Simulation summary

adsorbate-free Mo(110), Co atom (bonded to 5 C, and to Mo of the surface) of intact adsorbed dicobalt hexacarbonyl tert-butylacetylene, adsorbed at a surface density of 0.65 × 10¹⁴ per cm²; r2SCAN on r2SCAN+rVV10 geometries (remark: partly dissociated, with a bond stretched by over 18%); atoms-in-molecules (AIM) charge on Co in the ground state: 0.44 e; net Bader charge of the core-ionized cobalt atom, core-hole charge included: 0.31 e; extra electrons in the adsorbate's Bader volumes with the core hole relative to the ground state (overestimate of charge transfer): 0.95
a-In-Zn-O (cation ratio In:Zn = 2:1), Zn atom (neighbours O at 2.00, 2.01, 2.13 and 2.32 Å; H at 1.74 Å; nearest metal In at 3.11 Å; 1.74 Å from the defect) at an O vacancy with one H 3.3 Å away (charge -1; as H on metal; the missing O was bonded to 3 In and 1 Zn; the metals nearest to the vacant site are In at 1.8 Å, In at 1.9 Å, In at 2.0 Å, In at 3.4 Å and In at 3.5 Å); HSE06 on r2SCAN geometries (remark: such values missed their lab check; a learned potential made the glass; metals trap two of the electrons, and in HSE06 such forms are almost never as stable as charge +1); C_Q (e²qQ/h) of ⁶⁷Zn: 12.1 MHz; asymmetry parameter of the nuclear quadrupole interaction: 0.55
the gas-phase abstraction Co(acac)2 + O → Co(CH3C(O)CHC(CH2)O)(acac) + OH, acac: acetylacetonate; ωB97X-D3(BJ); Hirshfeld atomic charge of cobalt in product 1: 0.42 e; length of the new oxygen–hydrogen bond in the second reaction product: 0.98 angstrom; O–H Mayer bond order in the second product (new bond): 0.99; Hirshfeld charge of the oxygen atom in the second product: -0.17 e
bare α-quartz SiO2(0001), closed by siloxane bridges, reaction N2H4 → NHNH2* + H* (dissociative adsorption), 1.44 nm² cell; HSE06-D3(BJ)//r2SCAN+rVV10 with a ωB97M-V cluster correction (remark: not checked against measurements); reactant adsorption energy (negative if bound): -0.36 eV
platinum (Pt) in Fm3̄m, No. 225, interstitial P (Pᵢ) diffusion, P2 pressure of 1 bar, dilute limit assumed, compound phases excluded; r2SCAN+rVV10 + harmonic transition-state theory on rescaled r2SCAN geometries and vibrations (remark: not checked against measurements; run without spin, though r2SCAN would give the crystal moments; the small cell strains the saddle, raising its energy; beyond the dilute limit, so only a formal value); log10 P (permeability in atoms/m/s, T = 100 °C): 8.4; log10 P (permeability in atoms/m/s, T = 400 °C): 12.5
Hf(NH3)CpCl3 adsorbed on Hf/N-terminated HfN(100); RPBE//rev-vdW-DF2 (remark: the same calculation in rev-vdW-DF2 missed its lab check; an adsorbate's ring lies on the surface, and has nearly left its metal); reaction energy of formation from solid hafnium and the gases CH₄, HCl, NH₃ and H₂: -0.54 eV
Si₀.₅Ge₀.₅(100) bearing OH at the Si end and H at the Ge end of each dimer, zigzagging along the dimer row, band of the bend of GeH bonded to Ge and two Si (2 modes per cell) at the reacting site before the step O-H* + Hf(NMe2)4 → O-Hf(NMe2)3* + HNMe2, slab model with a cell area of 1.2 nm²; r2SCAN+rVV10 (remark: not checked against measurements; one random arrangement of the alloy); out-of-plane IR intensity per cell: 0.8 km/mol
aqueous conversion of [Ba(C2HO4)(H2O)7]⁺ (tricapped trigonal prismatic, singlet, ligand bound by 2 carboxyl O, protonated at carboxyl O) to [Ba(C2HO4)(H2O)8]⁺ (tricapped trigonal prismatic, singlet, ligand bound by 1 carboxyl O, protonated at carboxyl O), balanced by liquid water; ligand, in any protonation state: oxalate; ωB97M-V/SMD//B3LYP-D4 with no outer waters (remark: not checked against measurements); change in standard Gibbs free energy at 25 °C: 20.4 kJ/mol